Calculated properties

Li9Mg2CdO3 (space group P-3m1) / r²SCAN / volumetric mass density: 2.215 g cm⁻³ / avg. NN distance r_NN: 2.199 Å
LuMgF5 (space group C2/c) / PET-OMat-S (machine-learned potential) / bulk modulus: 88 GPa
ZnSnGePAs (space group P1), +2% biaxial strain in the (001) plane / HSE03+SOC / theoretical minimum vertical band gap: 0.489 eV
Co2PtTiSi2 (space group P-4m2) / OFR2 / theoretical band gap E_g: 0.00 eV
TaHf2S4Se2 (space group P3m1) / LDA (remark: doubtful: it includes the strain energy of another functional's geometry) / formation energy: -1.26 eV/atom
Pd5CuCd4 (space group P4/mmm) / PET-OMat-S (machine-learned potential) / bulk modulus: 116 GPa
wurtzite ZnTe / LDA / directionally averaged hole effective mass (harmonic mean): 0.228 m0; vs measured: ZnTe (phase not stated): hole mass = 0.6 m_e (300 K, zincblende and wurtzite not distinguished)
HfTeHI (space group R3m) / SOGGA11 / average electron effective mass: 0.73 m0
MgGaAlSe2TeS (space group P1), P1 order with 50% unlike pairs / r²SCAN / volume per atom: 26.3 Å3/atom
C14H16Cl2N2O6 (space group P-1), +2.4% biaxial strain in the (100) plane / HSE06+D3(BJ) / theoretical band gap E_g: 2.44 eV
Nb5Cr3 (space group P4/mmm) / GGA-PBEsol / DOS near E_F (about ±0.2 eV): 0.983 states/eV per atom
Si7C (space group Pm) / SevenNet-0 (machine-learned potential) / formation energy: 0.19 eV/atom